Within hybrid DFT (HSE06), the (31-42) face of Sr6BiFe(BO3)6 (R-3) (outermost layer 2 O, subsurface O, from the bulk band edges) is found to have a CBM depth below vacuum of 2.72 eV.